Relaxed structures from a DFT study of interstitial B at the coherent twin boundary on (111) in Ag (Fm-3m)

They can include metastable forms, forms that only their symmetry keeps from distorting, and reference structures, such as a clean host or a free molecule. Many lattices were held, and may come from another functional. Learned potentials proposed many of the starting structures, and made any amorphous part.

A periodic cell with the fault and a point defect at one site (168 Ag and 1 B atoms), relaxed in r2SCAN:
169
Lattice="8.7106 -5.0291 0 0 10.0582 0 0 0 33.2291" pbc="T T T"
Ag 8.71 -3.371 2.314
Ag 5.815 -3.349 2.339
Ag 4.357 -0.839 2.328
Ag 7.244 -0.832 2.314
Ag 2.907 1.658 2.314
Ag 5.802 1.68 2.339
Ag 8.698 1.687 2.314
Ag 1.453 4.19 2.314
Ag 4.373 4.197 2.314
Ag 7.26 4.19 2.328
Ag 2.919 6.716 2.314
Ag 1.453 9.212 2.339
Ag 8.631 -1.723 4.641
Ag 2.985 3.306 4.641
Ag 1.453 5.96 4.641
Ag 2.91 -1.656 4.713
Ag 5.787 -1.683 4.713
Ag 1.453 0.834 4.718
Ag 4.372 0.823 4.713
Ag 7.257 0.839 4.718
Ag 5.829 3.346 4.713
Ag 8.707 3.374 4.713
Ag 4.36 5.869 4.718
Ag 7.244 5.852 4.713
B 1.453 4.19 5.917
Ag 4.377 -2.501 7.111
Ag 7.259 -2.515 7.107
Ag 2.907 -0.026 7.111
Ag 5.786 0.01 7.111
Ag 4.357 2.514 7.107
Ag 7.239 2.528 7.111
Ag 5.831 5.039 7.111
Ag 1.453 7.544 7.107
Ag -0.001 10.033 7.111
Ag 8.631 0.046 7.196
Ag 1.453 2.42 7.196
Ag 2.986 5.075 7.196
Ag 7.275 -4.188 9.493
Ag 5.819 -1.665 9.493
Ag 8.709 -1.679 9.523
Ag 1.453 0.807 9.516
Ag 4.341 0.841 9.493
Ag 7.234 0.853 9.516
Ag 8.707 3.337 9.493
Ag 2.908 3.35 9.523
Ag 5.798 3.364 9.493
Ag 1.453 5.87 9.523
Ag 4.383 5.882 9.516
Ag 2.909 8.366 9.493
Ag 5.819 -3.347 11.869
Ag 4.357 -0.839 11.858
Ag 7.259 -0.834 11.876
Ag 0.005 1.673 11.876
Ag 2.901 1.673 11.876
Ag 5.798 1.682 11.869
Ag 8.707 1.674 11.876
Ag 1.453 4.19 11.883
Ag 4.357 4.195 11.876
Ag 7.26 4.19 11.858
Ag 2.909 6.703 11.876
Ag 1.453 9.208 11.869
Ag 4.358 -2.514 14.234
Ag 7.262 -2.514 14.24
Ag 2.905 -0.002 14.234
Ag 5.807 0 14.234
Ag 1.453 2.513 14.246
Ag 4.355 2.515 14.24
Ag 7.259 2.515 14.234
Ag 0.001 5.029 14.246
Ag 2.905 5.029 14.246
Ag 5.81 5.029 14.234
Ag 1.453 7.541 14.24
Ag 0.001 10.056 14.234
Ag 7.26 -4.192 16.604
Ag 2.905 -1.677 16.604
Ag 5.808 -1.676 16.604
Ag 1.453 0.837 16.605
Ag 4.356 0.837 16.604
Ag 7.259 0.838 16.605
Ag 0.001 3.352 16.61
Ag 2.905 3.352 16.61
Ag 5.809 3.353 16.604
Ag 1.453 5.867 16.61
Ag 4.358 5.867 16.605
Ag 0.001 8.381 16.604
Ag 5.809 -3.353 18.974
Ag 1.453 -0.84 18.974
Ag 4.357 -0.839 18.973
Ag 7.259 -0.838 18.974
Ag 0.001 1.675 18.974
Ag 2.905 1.675 18.974
Ag 5.808 1.676 18.974
Ag 1.453 4.19 18.976
Ag 4.357 4.191 18.974
Ag 7.26 4.19 18.973
Ag 0 6.705 18.974
Ag 2.906 6.705 18.974
Ag 4.357 -2.515 21.343
Ag 7.261 -2.514 21.342
Ag 0.001 -0.001 21.343
Ag 2.905 -0.001 21.343
Ag 5.808 0 21.343
Ag 1.453 2.513 21.341
Ag 4.355 2.515 21.342
Ag 7.26 2.514 21.343
Ag 0 5.029 21.341
Ag 2.906 5.029 21.341
Ag 5.809 5.029 21.343
Ag 1.453 7.542 21.342
Ag 7.261 -4.191 23.715
Ag 2.905 -1.677 23.715
Ag 5.809 -1.676 23.715
Ag 1.453 0.838 23.714
Ag 4.356 0.838 23.715
Ag 7.261 0.837 23.714
Ag 0.001 3.352 23.712
Ag 2.905 3.352 23.712
Ag 5.808 3.353 23.715
Ag 1.453 5.867 23.712
Ag 4.356 5.866 23.714
Ag 0.001 8.381 23.715
Ag 4.357 -2.515 26.086
Ag 7.261 -2.515 26.085
Ag 0.002 -0.001 26.086
Ag 2.904 -0.001 26.086
Ag 5.808 0 26.086
Ag 1.453 2.514 26.082
Ag 4.356 2.515 26.085
Ag 7.259 2.514 26.086
Ag 0.002 5.028 26.082
Ag 2.904 5.028 26.082
Ag 5.809 5.029 26.086
Ag 1.453 7.542 26.085
Ag 1.453 4.19 28.45
Ag 5.81 -3.352 28.456
Ag 4.357 -0.839 28.454
Ag 7.261 -0.838 28.451
Ag 0.002 1.676 28.451
Ag 2.904 1.676 28.451
Ag 5.807 1.677 28.456
Ag 4.356 4.191 28.451
Ag 7.26 4.19 28.454
Ag 0.001 6.704 28.451
Ag 2.905 6.704 28.451
Ag 1.453 9.218 28.456
Ag 7.263 -4.191 30.821
Ag 5.81 -1.674 30.821
Ag 1.453 0.837 30.821
Ag 4.353 0.838 30.821
Ag 7.259 0.838 30.821
Ag 0.002 3.353 30.817
Ag 2.904 3.353 30.817
Ag 5.807 3.355 30.821
Ag 1.453 5.866 30.817
Ag 4.357 5.867 30.821
Ag 0 8.378 30.821
Ag 2.906 8.378 30.821
Ag 4.365 -2.514 33.188
Ag 7.262 -2.514 33.184
Ag 2.902 -0.008 33.188
Ag 5.803 0.006 33.188
Ag 1.453 2.513 33.184
Ag 4.354 2.515 33.184
Ag 7.252 2.515 33.188
Ag 0.001 5.029 33.184
Ag 2.905 5.029 33.184
Ag 5.813 5.035 33.188
Ag 1.453 7.541 33.184
Ag 0.004 10.05 33.188

A periodic cell with the fault and a point defect at one site (168 Ag and 1 B atoms), relaxed in r2SCAN:
169
Lattice="8.7106 -5.0291 0 0 10.0582 0 0 0 33.2291" pbc="T T T"
Ag 5.803 -3.35 2.34
Ag 1.534 -0.885 2.262
Ag 4.378 -0.845 2.339
Ag 7.255 -0.816 2.339
Ag 2.909 1.679 2.34
Ag 5.791 1.661 2.339
Ag 0.001 1.77 2.262
Ag 7.179 4.144 2.262
Ag 1.458 4.213 2.339
Ag 4.335 4.184 2.339
Ag 0.001 6.7 2.34
Ag 2.921 6.69 2.339
B 0.001 0 3.535
Ag 2.908 -1.679 4.731
Ag 5.79 -1.661 4.733
Ag 4.378 0.846 4.733
Ag 7.255 0.815 4.733
Ag 0.001 3.357 4.731
Ag 2.922 3.368 4.733
Ag 5.804 3.35 4.731
Ag 1.457 5.844 4.733
Ag 4.334 5.875 4.733
Ag 7.178 -4.144 4.807
Ag 1.535 0.885 4.807
Ag 0.001 8.287 4.807
Ag 4.361 -2.517 7.114
Ag 7.257 -2.497 7.137
Ag 0.001 0 7.135
Ag 2.921 -0.006 7.137
Ag 5.808 0 7.126
Ag 1.456 2.532 7.137
Ag 4.352 2.512 7.114
Ag 7.246 2.503 7.137
Ag 0.001 5.034 7.114
Ag 2.904 5.029 7.126
Ag 5.791 5.023 7.137
Ag 1.466 7.532 7.137
Ag 7.259 -4.191 9.494
Ag 2.908 -1.678 9.498
Ag 5.803 -1.675 9.502
Ag 1.453 0.838 9.494
Ag 4.36 0.842 9.502
Ag 7.261 0.833 9.502
Ag 0.001 3.356 9.498
Ag 2.91 3.354 9.502
Ag 5.805 3.351 9.498
Ag 1.451 5.862 9.502
Ag 4.352 5.871 9.502
Ag 0.001 8.381 9.494
Ag 5.809 -3.354 11.863
Ag 1.452 -0.838 11.862
Ag 4.355 -0.837 11.868
Ag 7.259 -0.841 11.868
Ag 0.001 1.676 11.862
Ag 2.903 1.676 11.863
Ag 5.81 1.677 11.868
Ag 1.453 4.189 11.868
Ag 4.358 4.193 11.868
Ag 7.26 4.191 11.862
Ag 0.001 6.707 11.863
Ag 2.902 6.706 11.868
Ag 4.357 -2.515 14.231
Ag 7.26 -2.516 14.234
Ag 0.001 0 14.232
Ag 2.903 0 14.234
Ag 5.808 0 14.233
Ag 1.452 2.513 14.234
Ag 4.356 2.514 14.231
Ag 7.261 2.516 14.234
Ag 0.001 5.029 14.231
Ag 2.904 5.029 14.233
Ag 5.81 5.029 14.234
Ag 1.452 7.545 14.234
Ag 7.26 -4.191 16.602
Ag 2.905 -1.677 16.6
Ag 5.808 -1.677 16.599
Ag 1.452 0.838 16.602
Ag 4.356 0.838 16.599
Ag 7.26 0.838 16.599
Ag 0.001 3.353 16.6
Ag 2.904 3.352 16.599
Ag 5.807 3.352 16.6
Ag 1.453 5.867 16.599
Ag 4.357 5.867 16.599
Ag 0.001 8.382 16.602
Ag 5.809 -3.353 18.967
Ag 1.454 -0.839 18.967
Ag 4.356 -0.838 18.967
Ag 7.259 -0.838 18.967
Ag 0.001 1.677 18.967
Ag 2.904 1.676 18.967
Ag 5.808 1.676 18.967
Ag 1.453 4.191 18.967
Ag 4.356 4.191 18.967
Ag 7.259 4.19 18.967
Ag 0.001 6.706 18.967
Ag 2.904 6.705 18.967
Ag 4.356 -2.515 21.334
Ag 7.26 -2.515 21.335
Ag 0.001 0 21.331
Ag 2.904 0 21.335
Ag 5.808 0 21.336
Ag 1.452 2.514 21.335
Ag 4.356 2.514 21.334
Ag 7.26 2.515 21.335
Ag 0.001 5.029 21.334
Ag 2.904 5.029 21.336
Ag 5.808 5.029 21.335
Ag 1.452 7.544 21.335
Ag 7.26 -4.191 23.703
Ag 2.904 -1.676 23.705
Ag 5.808 -1.677 23.706
Ag 1.452 0.838 23.703
Ag 4.356 0.839 23.706
Ag 7.26 0.838 23.706
Ag 0.001 3.352 23.705
Ag 2.905 3.352 23.706
Ag 5.808 3.353 23.705
Ag 1.452 5.867 23.706
Ag 4.356 5.868 23.706
Ag 0.001 8.382 23.703
Ag 4.355 -2.514 26.08
Ag 7.259 -2.516 26.074
Ag 0.001 0 26.074
Ag 2.904 0.001 26.074
Ag 5.808 0 26.076
Ag 1.453 2.513 26.074
Ag 4.357 2.515 26.08
Ag 7.261 2.515 26.074
Ag 0.001 5.028 26.08
Ag 2.904 5.029 26.076
Ag 5.809 5.03 26.074
Ag 1.452 7.544 26.074
Ag 5.807 -3.353 28.444
Ag 1.452 -0.838 28.44
Ag 4.355 -0.835 28.443
Ag 7.258 -0.841 28.443
Ag 0.001 1.676 28.44
Ag 2.905 1.677 28.444
Ag 5.811 1.676 28.443
Ag 1.454 4.188 28.443
Ag 4.358 4.194 28.443
Ag 7.26 4.191 28.44
Ag 0.001 6.704 28.444
Ag 2.901 6.705 28.443
Ag 7.259 -4.191 30.808
Ag 2.902 -1.675 30.807
Ag 5.799 -1.675 30.811
Ag 1.453 0.838 30.808
Ag 4.362 0.845 30.811
Ag 7.263 0.83 30.811
Ag 0.001 3.35 30.807
Ag 2.913 3.354 30.811
Ag 5.81 3.354 30.807
Ag 1.449 5.859 30.811
Ag 4.351 5.874 30.811
Ag 0.001 8.381 30.808
Ag 4.349 -2.511 33.192
Ag 7.246 -2.504 33.166
Ag 0.001 0 33.165
Ag 2.921 0.006 33.166
Ag 5.808 0 33.181
Ag 1.467 2.525 33.166
Ag 4.363 2.518 33.192
Ag 7.257 2.497 33.166
Ag 0.001 5.021 33.192
Ag 2.904 5.029 33.181
Ag 5.792 5.036 33.166
Ag 1.455 7.526 33.166

A periodic cell with the fault and a point defect at one site (168 Ag and 1 B atoms), relaxed in r2SCAN:
169
Lattice="8.7106 -5.0291 0 0 10.0582 0 0 0 33.2291" pbc="T T T"
B 7.26 -4.191 1.166
Ag 5.728 -3.307 2.441
Ag 1.457 -0.841 2.362
Ag 4.34 -0.823 2.364
Ag 7.26 -0.833 2.362
Ag 0.08 1.722 2.441
Ag 2.925 1.683 2.364
Ag 5.803 1.655 2.364
Ag 7.26 4.099 2.441
Ag 1.469 4.206 2.364
Ag 4.352 4.188 2.362
Ag 0.006 6.684 2.364
Ag 2.883 6.712 2.364
Ag 2.911 -1.68 4.74
Ag 7.26 0.846 4.74
Ag 2.898 3.349 4.74
Ag 7.26 -4.191 4.769
Ag 5.806 -1.659 4.766
Ag 1.469 0.831 4.766
Ag 4.356 0.838 4.751
Ag 5.794 3.342 4.766
Ag 0.003 3.37 4.766
Ag 1.453 5.867 4.751
Ag 4.34 5.86 4.766
Ag 0.015 8.371 4.766
Ag 4.358 -2.516 7.128
Ag 7.26 -2.513 7.129
Ag 0.002 -0.001 7.129
Ag 2.91 -0.007 7.125
Ag 5.811 0.008 7.125
Ag 8.708 0.008 7.125
Ag 1.451 2.513 7.128
Ag 4.347 2.513 7.125
Ag 7.26 2.517 7.128
Ag 2.899 5.022 7.125
Ag 5.807 5.028 7.129
Ag 1.461 7.542 7.125
Ag 7.26 -4.191 9.498
Ag 2.905 -1.677 9.5
Ag 5.808 -1.675 9.495
Ag 1.454 0.838 9.495
Ag 4.356 0.838 9.499
Ag 7.26 0.839 9.5
Ag 0.001 3.354 9.495
Ag 2.904 3.352 9.5
Ag 5.807 3.352 9.495
Ag 1.453 5.867 9.499
Ag 4.355 5.867 9.495
Ag 0.002 8.381 9.495
Ag 5.807 -3.352 11.862
Ag 1.451 -0.837 11.864
Ag 4.357 -0.838 11.865
Ag 7.26 -0.84 11.864
Ag 0.002 1.677 11.862
Ag 2.904 1.676 11.865
Ag 5.808 1.677 11.865
Ag 1.452 4.191 11.865
Ag 4.358 4.192 11.864
Ag 7.26 4.19 11.862
Ag 0.001 6.706 11.865
Ag 2.904 6.705 11.865
Ag 4.357 -2.515 14.232
Ag 7.26 -2.516 14.231
Ag 0 0.001 14.231
Ag 2.904 0 14.231
Ag 5.808 0 14.231
Ag 1.452 2.514 14.232
Ag 4.356 2.515 14.231
Ag 7.26 2.515 14.232
Ag 0.001 5.029 14.231
Ag 2.905 5.029 14.231
Ag 5.809 5.03 14.231
Ag 1.452 7.544 14.231
Ag 7.26 -4.191 16.601
Ag 2.905 -1.677 16.599
Ag 5.809 -1.677 16.598
Ag 1.452 0.838 16.598
Ag 4.356 0.838 16.597
Ag 7.26 0.838 16.599
Ag 0 3.352 16.598
Ag 2.904 3.353 16.599
Ag 5.808 3.354 16.598
Ag 1.453 5.867 16.597
Ag 4.357 5.867 16.598
Ag 0.001 8.383 16.598
Ag 5.807 -3.352 18.966
Ag 1.452 -0.838 18.966
Ag 4.357 -0.838 18.965
Ag 7.26 -0.839 18.966
Ag 0.002 1.677 18.966
Ag 2.904 1.675 18.965
Ag 5.807 1.677 18.965
Ag 1.452 4.191 18.965
Ag 4.357 4.191 18.966
Ag 7.26 4.19 18.966
Ag 0.002 6.706 18.965
Ag 2.904 6.704 18.965
Ag 4.355 -2.514 21.332
Ag 7.26 -2.514 21.329
Ag 0.001 0 21.329
Ag 2.905 0 21.333
Ag 5.808 0 21.333
Ag 1.453 2.515 21.332
Ag 4.356 2.514 21.333
Ag 7.26 2.514 21.332
Ag 0.001 5.029 21.333
Ag 2.904 5.029 21.333
Ag 5.808 5.029 21.329
Ag 1.453 7.544 21.333
Ag 7.26 -4.191 23.699
Ag 2.904 -1.676 23.707
Ag 5.808 -1.677 23.701
Ag 1.452 0.839 23.701
Ag 4.356 0.838 23.704
Ag 7.26 0.837 23.707
Ag 0.001 3.352 23.701
Ag 2.905 3.353 23.707
Ag 5.809 3.353 23.701
Ag 1.453 5.867 23.704
Ag 4.357 5.868 23.701
Ag 0 8.382 23.701
Ag 4.355 -2.514 26.075
Ag 7.26 -2.515 26.07
Ag 0 0 26.07
Ag 2.902 0.003 26.075
Ag 5.806 -0.004 26.075
Ag 1.454 2.515 26.075
Ag 4.36 2.515 26.075
Ag 7.26 2.513 26.075
Ag 0.003 5.025 26.075
Ag 2.906 5.033 26.075
Ag 5.809 5.029 26.07
Ag 1.448 7.544 26.075
Ag 5.806 -3.352 28.436
Ag 1.45 -0.837 28.438
Ag 4.347 -0.837 28.442
Ag 7.26 -0.842 28.438
Ag 0.002 1.677 28.436
Ag 2.911 1.684 28.442
Ag 5.811 1.667 28.442
Ag 8.708 1.667 28.442
Ag 1.462 4.193 28.442
Ag 4.359 4.193 28.438
Ag 7.26 4.189 28.436
Ag 2.898 6.713 28.442
Ag 7.26 -4.191 30.792
Ag 2.897 -1.672 30.824
Ag 5.793 -1.666 30.797
Ag 1.469 0.846 30.797
Ag 4.356 0.838 30.813
Ag 7.26 0.829 30.824
Ag 5.806 3.335 30.797
Ag 0.016 3.363 30.797
Ag 2.912 3.357 30.824
Ag 1.453 5.867 30.813
Ag 4.34 5.875 30.797
Ag 0.003 8.364 30.797
Ag 7.26 -2.422 33.121
Ag 0.081 -0.046 33.121
Ag 5.728 4.983 33.121
Ag 4.351 -2.512 33.201
Ag 2.925 -0.006 33.199
Ag 5.803 0.021 33.199
Ag 1.457 2.517 33.201
Ag 4.34 2.5 33.199
Ag 7.26 2.509 33.201
Ag 2.884 5.023 33.199
Ag 0.006 5.05 33.199
Ag 1.468 7.529 33.199
